Simulation summary

Within r2SCAN+rVV10, the etch step (*As)(*Br)GaBr2 → the surface without it + GaBr3(g) (GaBr3 leaving; once the site has reacted with 3 Br2) on uncovered GaAs (110) crystal face (computational cell spanning 1.35 nm² in the surface plane) is found to have a zero-point contribution to the reaction energy, to separated products of -0.02 eV. Within HSE06 hybrid DFT, substitutional indium complexed with substitutional selenium (In_Si–Se_Si) in diamond cubic silicon (M_tot = 0 μ_B at q = +1, M_tot = 1 μ_B at q = 0) (remark: from an extrapolated curve; such barriers missed their lab check, and real ones can be far lower) is found to have a classical barrier for electron capture at charge state +1 (configuration-coordinate diagram) of 0.15 eV. The reaction N-WCl4* + N2H4 → N-WCl3(NHNH2)* + HCl (co-reactant's ligand exchange; following N-H* + WCl5 → N-WCl4* + HCl; the grafted W is bonded to one N of the surface; one surface proton has also moved) on β-Si3N4(0001) with 6.0 NH2 and 6.0 NH per nm² (1.50 nm² cell) was studied in ωB97M-V//r2SCAN+rVV10 (remark: r2SCAN+rVV10 missed its lab check on barriers; a lower path may exist), where its Ea (relative to the adsorbed state) equals 1.26 eV, its transition-state energy relative to the separated reactants equals 0.17 eV, its ΔE‡_rev (referenced to an intermediate) equals 0.93 eV and its energetic span of the reaction path, desorption included (largest rise from any state to a later one) equals 1.65 eV. Within PBEsol on r2SCAN geometries, an extra P atom in amorphous Cu50Ta50 (relaxed from the largest voids, mean over sites) (remark: not checked against measurements; a learned potential made the glass) is found to have a dissolution energy relative to bulk P of -1.38 eV. Within LAK + Landauer transport, Mg solute at the Σ13(431)[-111] symmetric tilt grain boundary of fcc Cu (substitutional at Cu site, 1.02 solute atoms/nm²) (remark: the same calculation in r2SCAN missed its lab check on pure metals' clean boundaries; may not be converged) is found to have a solute-induced increase in specific grain boundary resistance of -0.004 fΩ m², a Sharvin-corrected specific resistance of 0.142 fΩ m², a ⟨R⟩, average electron reflection probability of 14.1 % and a ballistic Landauer conductance per unit area of 0.9912 ×10¹⁵ S/m². Within r2SCAN on r2SCAN+rVV10 geometries, 2H-MoTe2:Sb (P63/mmc, [Sb] = 2.6×10²⁰ cm⁻³, 1% of Te sites) (layered bulk, neutral dopants in a periodic supercell, undoped r2SCAN+rVV10 lattice parameters, without SOC) (remark: not checked against measurements) is found to have a free-hole count per dopant of 1. An O atom (in C9H21O3Ti; bonded to C and Ti) of the adsorbed product of the step Ti(OiPr)4 → Ti(OiPr)3* + OiPr* on clean anatase TiO2(101) (adsorbed at an areal density of 0.86/nm²) was studied in HSE06 ΔSCF on r2SCAN+rVV10 geometries (remark: its lab check passed, but had no case like this; the product may have lower forms), where its BE(O 1s) relative to E_vac of the surface prior to adsorption (single-line experimental calibration) equals 537.25 eV and its O 1s chemical shift referenced to the substrate's own O 1s line equals 1.61 eV. Vanadium (V, which isn't a vacancy) on Ga's site in GaAl3P4 (P-43m) (an ordered alloy) was studied in r2SCAN with HSE06 band edges (remark: this method missed its lab check on levels), where its ZPL (e⁻ capture at q = +1) equals 1.98 eV, its relaxation energy E_rel (electron capture, initial charge +1) equals 0.18 eV, its avg. phonon energy (e⁻ capture at q = +1) equals 46 meV, its lower bound on the Huang–Rhys factor S for electron capture in charge state +1 equals 3.8, its classical NMP barrier (e⁻ capture, initial charge state +1) equals 4.61 eV and its emission bandwidth at 300 K for electron capture by a center of charge +1 equals 0.25 eV. Within HSE06 on r2SCAN+rVV10 geometries, Be-Ge co-doped wurtzite AlN with 16.7% Be and 16.7% Ge on the cation sites (zero stress, single Al32Be8Ge8N48 SQS, homogeneous polarization switching via the nonpolar h-BN-like phase) is found to have a calculated electronic band gap (at the transition state) of 3.07 eV. Within G0W0 from r2SCAN + r2SCAN relaxation energies, a silver interstitial defect (Ag_i) in ferroelectric lithium niobate (remark: a lower state may be missing; less sure for a partly filled d or f shell; a charge may not be stable; the host's gap is unsure; the guest may have taken a host atom's site; not converged with the cell's size; not checked against measurements) is found to have a double donor level (+1/+2) above Ev of 1.87 eV. The reaction ZrH* + F* + SiH4(g) → ZrH2* + SiH3F(g) at the added Zr atom (originally bonded to 6 F) on β-ZrF4(100) with one added ZrF4 unit (1.54 nm² cell) was studied in r2SCAN+rVV10 (remark: not checked against measurements), where its energy of reaction for ligand uptake equals 0.63 eV. Within HSE06 hybrid DFT, polar orthorhombic (Pca21) Hf0.75Zr0.25O2 with Si on 3.12% of the cation sites (stress-free, one quasi-random Hf23Zr8SiO64 cell) (remark: not checked against measurements) is found to have a mean electronic dielectric constant of 4.45.